Simulation summary

Q: What does DFT-r2SCAN give for orthorhombic Sr2Fe2O5 (Ima2) (FM state)?
A: The density of states within about 0.4 eV of the Fermi level is 0.223 states/eV per atom, the spin polarisation near the Fermi level is -50.45 % and the largest spin moment on one atom is 3.976 μB.
In the lab, Sr2Fe2O5 (Pnma) shows an ordered moment of 4.5 μB (for Fe, 77 K).